Calculated properties

## antifluorite K₂Te(110) deposited on orthorhombic La₂TiO₅(100)
r2SCAN+rVV10 results
work of separation: 0.865 J/m²
shortest distance across: 2.60 Å
interface dipole: 0.0870 eV

## hexagonal MoS₂(0001)/β-NaN₃(112̄0)
r2SCAN+rVV10 with HSE06 band edges results
valence offset (film less substrate): 0.0651 eV
conduction offset (film less substrate): -3.72 eV